formula	space group	case	theory	remark	result
reaction Ti(CH3)2Cp2* → Ti(CH2)(CH3)Cp2* + H* on Si-terminated C49-TiSi2(021) (axes a < c < b)	-	-	r2SCAN+rVV10//rev-vdW-DF2	the same calculation in rev-vdW-DF2 missed its lab check	barrier height from the adsorbed reactant to the transition state 1.32 eV; E_TS relative to the gas-phase reactant -0.09 eV
reaction of adsorbed cyclo[C(CH2CH3)CCHCHCH] with adsorbed O to adsorbed cyclo[C(CHCH3)CCHCHCH] and OH on Ru(10-15)	-	-	r2SCAN+rVV10//rev-vdW-DF2	the same calculation in rev-vdW-DF2 missed its lab check	activation energy relative to the separately adsorbed reactants 1.29 eV
bare Pt(111) vs. a-SiO2 (4.1 OH/nm²)	-	initial uptake of HfCl4 after the inhibitor aniline (100 Pa; a layer with a one-molecule gap in each cell wherever it stays), precursor partial pressure 10 Pa	transition-state theory on r2SCAN+rVV10 (no better than guessing on published processes)	this method missed its lab check on sticking probabilities; first steps on ideal surfaces, not a film's selectivity; one patch of a glass that a learned potential made; the slab has a lower form; this approach missed its lab check on selectivity	log10[uptake rate on Pt(111) / uptake rate on SiO2] at 150 °C 0.0
a-In–Ga–Zn–O with cation ratio In:Ga:Zn = 1:2:1	-	In atom (bonded to 6 O; 3.46 Å from the defect) at interstitial H (charge -1; as a hydroxyl; nearest metals Zn at 2.5 Å, Zn at 2.5 Å, Zn at 2.5 Å, Ga at 3.2 Å and Ga at 3.2 Å)	r2SCAN	such values missed their lab check, which had only other elements; a learned potential made the glass; metals trap two of the electrons, and in HSE06 such forms are almost never as stable as charge +1; includes a lasting rearrangement of the glass	¹¹⁵In quadrupole coupling C_Q (eQV_zz/h) -187 MHz; EFG asymmetry parameter η 0.52
alpha-gallium mononitride	-	interstitial Co atom, charge +2, spin 3/2, about C3v symmetry, nucleus: N with 4 Ga at 1.98 to 2.00 Å, 2.41 Å from the atom with the most spin, mean of 3 alike	r2SCAN on HSE06 geometries	-	¹⁴N quadrupole coupling constant e²qQ/h -0.64 MHz; net spin within the atom's Voronoi cell 0.055 electrons
Si (elemental silicon)	Fd-3m	Au dopant on the Si lattice site at the positive (interstitial) Frank partial, Burgers vector 1/3⟨111⟩, line along ⟨110⟩, fault plane (111), core structure: 5/7 ring, with every atom fourfold, one defect per 15.4 Å of line	r2SCAN	this method missed its lab check	binding energy to the dislocation (positive = attractive) for a mid-gap Fermi level, charge state -1 at the core and 0 in the bulk 2.02 eV; segregation energy to the dislocation for charge state -1, sign chosen so that positive means attraction 2.13 eV
wurtzite zinc monoxide	-	C substituting for O, charge 0, Cs symmetry, atom: the defect's C, with 4 Zn as neighbours	r2SCAN	-	on-site force constant along the stiffest axis (all other atoms fixed) 14.2 eV/Å²; on-site force constant along the intermediate principal axis (all other atoms fixed) 8.49 eV/Å²; on-site force constant along the softest direction (all other atoms fixed) 8.28 eV/Å²
gas-phase dissociative ionization e⁻ + ZrCp(NMe2)2 → ZrCp(NMe2) + NMe2⁺ + 2 e⁻	-	-	B2GP-PLYP-D3(BJ)//ωB97X-D3(BJ)	not checked against measurements; a ground state's spin is unsure; the ion is taken intact, though it has a lower isomer	thermodynamic threshold (T = 0 K) 12.75 eV
gaseous B(SH)3⁻	-	doublet, anion of: tris(sulfanyl)borane	ωB97X-D3(BJ)	the ion is at best metastable	zero-point vibrational energy 0.850 eV; min. harmonic vib. freq. 152 cm-1; max. harmonic vib. freq. 2743 cm-1
β-Si3N4(0001) (6.0 NH2/nm², 6.0 NH/nm²)	-	C atom (in C6H18N3Ti; bonded to 3 H and N; one of 6 alike) of the adsorbed product of the step N-H* + Ti(NMe2)4 → N-Ti(NMe2)3* + HNMe2, surface concentration Γ = 0.67 nm⁻²	PBEsol ΔSCF on r2SCAN+rVV10 geometries	not checked against measurements; the product may have lower forms	C 1s core-level shift with respect to C bound to 3 H and N in gaseous Ti(NMe2)4 -0.96 eV
gas-phase reaction Al(CH3CH(CH2)CH3)2(CH3) → Al(CH3CH(CH2)CH3)(CH3) + CH3CH(CH2)CH3	-	-	rev-vdW-DF2//PBE0-D3(BJ)	not checked against measurements	enthalpy of reaction at 298 K 305.9 kJ mol⁻¹
(010) face of orthorhombic NiSi (Pnma, b shortest), initially bare, with hydrogen adsorbed at an areal density of 21.3 atoms nm⁻²	-	reaction H(g) → H(surface), 1.13 nm^2 surface supercell	r2SCAN+rVV10	not checked against measurements; a rebuilt layer, which a real surface needn't reach; the starting surface has a lower form	integral reaction energy at this coverage, averaged from zero coverage -2.58 eV
bare NiAl(110)	-	C atom (bonded to 3 H and Al; one of 2 alike) of intact adsorbed AlHMe2, coverage 1.08 per nm²	PBEsol ΔSCF on r2SCAN+rVV10 geometries	not checked against measurements; partly dissociated, with a bond stretched by over 18%	core-level C 1s binding-energy shift (relative to C bonded to 3 H and Al in gaseous AlHMe2, after adding the adsorbate-free surface's work function) -1.88 eV
W(110) (clean surface)	-	N atom (in C8H23N4Zr; bonded to 2 C and Zr, and to W of the surface; one of 2 alike) of reacted Zr(NMe2)4 (split into C8H23N4Zr (on W) and H (on W)), surface concentration Γ = 0.88 nm⁻²	PBEsol ΔSCF on r2SCAN+rVV10 geometries	not checked against measurements; other products may be lower	N 1s XPS chemical shift vs. N bonded to 2 C and Zr in gas-phase Zr[N(CH3)2]4 (adsorbate-free surface work function added) 0.71 eV
reaction Ir(acac)3(g) + 9/2 Zn(C2H5)2(g) → Ir(s) + 9/2 Zn(g) + 27/2 C2H4(g) + 6 CO(g) + 6 H2(g)	-	acac: acetylacetonate	optB88-vdW//rev-vdW-DF2	this method missed its lab check, putting depositions too far uphill	reaction energy (electronic) 18.43 eV; Δ_rG at 200 °C, p_i = 1 bar for every gas -0.26 eV; Δ_rG at 300 °C, p_i = 1 bar for every gas -3.66 eV; Δ_rG at 400 °C, p_i = 1 bar for every gas -7.03 eV
HCl on an amorphous Al2O3 film surface with [OH] = 7.2 nm⁻²	-	coverage 0.90 per nm², reacted: split into Cl (on Al) and H (on O), 1 Cl-H bond opened	r2SCAN+rVV10	not checked against measurements; one small patch, and a learned potential made the glass; the surface is metastable, as it has a lower form; other products may be lower	E_ads for reactive adsorption from the gas phase (negative if exothermic) -1.43 eV
cation-terminated In0.5Ga0.5As(001)/Al2O3 heterostructure	-	Ga atom (bonded to 1 H at 1.55 Å, 1 O at 1.91 Å and 2 As at 2.46 to 2.58 Å; 0.5 Å into the In0.5Ga0.5As from the interface) in a stack	r2SCAN ΔSCF on HSE06 geometries	atoms' shifts narrowly missed their lab check; one small model of the interface; the alloy is an ordered stand-in	gallium 2p binding energy minus its average over the interior of the In0.5Ga0.5As 0.01 eV
intrinsic SF on (111) in random-alloy ZB In0.5Al0.5P	-	in the absence of segregation	HSE06 on r2SCAN geometries	the same calculation in r2SCAN missed its lab check	fault energy 15.4 mJ/m²
dissociation of PHCl into PH and Cl in the gas phase	-	-	ωB97M-V//ωB97X-D3(BJ)	not checked against measurements	dissociation energy at 0 K 3.41 eV
gas-phase reaction CH3CH2SH + Si(NH2)(OSiH3)3 → NH3 + Si(OSiH3)3(SCH2CH3)	-	second reactant: a molecular model of an amino group on oxide; surface modeled: silicon oxynitride	transition-state theory with Eckart tunneling on ωB97M-V//ωB97X-D3(BJ)	not checked against measurements	log10 P_rxn (per collision, T = 100 °C, high-pressure limit) -22.3; log10 P_rxn (per collision, T = 200 °C, high-pressure limit) -19.3; log10 P_rxn (per collision, T = 300 °C, high-pressure limit) -17.3; log10 P_rxn (per collision, T = 400 °C, high-pressure limit) -15.9
a-In–Ga–Zn–O with cation ratio In:Ga:Zn = 2:1:2	-	O atom (neighbours In at 2.06 Å (which has 4 O), In at 2.09 Å (5 O), In at 2.25 Å (6 O), In at 2.54 Å (7 O); 2.5 Å from the defect) at an O vacancy holding one H (charge +1; as H on metal; the missing O was bonded to 3 In; nearest metals In at 2.1 Å, In at 2.1 Å, In at 2.6 Å, In at 3.3 Å and Zn at 3.5 Å)	r2SCAN	such values missed their lab check; a learned potential made the glass	C_Q (e²qQ/h) of ¹⁷O 2.88 MHz; EFG asymmetry parameter η 0.50
monoclinic hafnium(IV) oxide	P2_1/c	interstitial C atom, total magnetization (μB): 0 for q = +2, 1 for q = +1	HISS	-	configuration-coordinate difference ΔQ between the q = +2 and q = +1 equilibrium geometries 2.66 amu^½ Å; ΔR_max between charge states +2 and +1 0.16 angstrom
alpha-quartz silicon(IV) oxide	P3_221	complex formed by an O vacancy defect and Sn substituting for Si, charge +1, spin 1/2, about C1 symmetry, nucleus: Si with 4 O at 1.60 to 1.62 Å, 3.29 Å from the atom with the most spin	r2SCAN on HSE06 geometries	this charge is never the stable one	net spin within the atom's Voronoi cell 0.005 electrons
Al interstitial in a-La2O3	-	charge q = +3, average of all cells	HSE06 on r2SCAN geometries	not checked against measurements; a learned potential made the glass; may be too low, as a lower state was found; a lower path may be missing	migration barrier over 10 Å from the lowest-energy site 5.70 eV
a free-standing (-101) film of 5 cation layers cut from monoclinic (P21/c) Hf0.5Zr0.5O2	-	Hf and Zr in alternate planes, bare	one-shot HSE06 on r2SCAN+rVV10 orbitals and geometries	this method missed its lab check; the k-mesh can miss a band edge	bulk-referenced IP of the surface with the higher vacuum energy 7.84 eV; ionisation energy I from bulk E_v at the face with lower E_vac 7.79 eV
gas-phase ion-pair formation e⁻ + AlMe(NHtBu) → AlMe⁺ + NHtBu⁻ + e⁻	-	-	PBE0-D3(BJ)//ωB97X-D3(BJ)	not checked against measurements	thermodynamic threshold (T = 0 K) 9.79 eV
gaseous SnCl2(OH)2	-	name: dichlorodihydroxotin	ωB97M-V//ωB97X-D3(BJ)	not checked against measurements	IP_vert 12.01 eV; adiabatic ionization energy 10.89 eV; vertical electron affinity EA_v 0.64 eV; adiabatic electron affinity 2.01 eV; E(neutral) − E(anion) at the anion's equilibrium geometry 3.57 eV
a-InGaO (In:Ga = 2:1)	-	O atom (bonded to 2 In and 1 Ga; 2.82 Å from the defect) at an O vacancy holding one H (charge +1; as H on metal; the missing O was bonded to 2 In and 1 Ga; nearest metals Ga at 1.9 Å, In at 2.0 Å, In at 2.1 Å, Ga at 3.4 Å and In at 3.6 Å)	r2SCAN	not checked against measurements; a learned potential made the glass; without the cell's charged background, about 0.2 eV higher per unit of positive charge; with the core hole its sign may differ	initial-state oxygen 1s core-electron binding energy minus its mean value in the film without defects -0.59 eV; initial-state O 1s core-level binding energy shift relative to the same atom in the defect-free structure 0.04 eV
bare (100)-oriented TiN surface	-	ordered monolayer of the carboxylic acid C13H10O2 (R-COOH → RCOO* + ½ H2, R = biphenyl-4-yl), areal density 3.74 nm⁻², 1-molecule supercell	rev-vdW-DF2	not checked against measurements	reaction energy per molecule relative to the uncoated surface and gas-phase molecules (negative = favorable) -2.86 eV; ΔE_rxn per unit area (vs uncoated surface + gas, negative if exothermic) -10.7 eV/nm²; substrate workfunction (WF) before SAM deposition 3.20 eV
additional N atom in a-Ta4N5	-	in one cell, at the highest saddle of the easiest endless path, with nearby atoms N 1.39, Ta 2.03, Ta 2.07, Ta 2.41 Å away, without zero-point energy	RPBE on rescaled r2SCAN geometries	not checked against measurements; an unconverged hop may be higher; exchange with the host's own atoms wasn't searched, and may be easier; for H in metallic glasses such barriers are mostly above the measured ones; a learned potential made the glass	activation energy for permeation per atom relative to N2 gas 2.06 eV; activation energy of the diffusion coefficient 3.35 eV
IrAl	Pm-3m	randomly placed Ir vacancies, 6.1 per 100 lattice sites, or 12% of the Ir sites	LDA on PBEsol geometries	-	g(E_F), electronic density of states per atom at the Fermi level 0.19 states/(eV atom)
free pair of neutral titanium and cadmium atoms	-	most stable electronic state found	scalar-relativistic r2SCAN	-	energy spacing of the two most stable electronic configurations identified at an interatomic distance of 0.35 Å 0.12 eV; energy spacing of the two most stable electronic configurations identified at an interatomic distance of 0.4 Å 0.17 eV; energy spacing of the two most stable electronic configurations identified at an interatomic distance of 0.45 Å 0.35 eV; energy spacing of the two most stable electronic configurations identified at an interatomic distance of 0.5 Å 0.62 eV; energy spacing of the two most stable electronic configurations identified at an interatomic distance of 0.6 Å 0.04 eV; energy spacing of the two most stable electronic configurations identified at an interatomic distance of 1.2 Å 0.68 eV